DFT results

[r2SCAN] Ru substituting for Cu at the (211) twin boundary in θ-CuAl2, 1.36 solute atoms per nm² (remark: may include another fault beside the boundary): shortest Ru–Al interatomic distance = 2.45 Å, shortest Ru–Cu interatomic distance = 2.52 Å, q_Bader(Ru solute) = -4.39 e, segregation-induced normal expansion of the grain boundary, relative to the undecorated boundary = 0.03 Å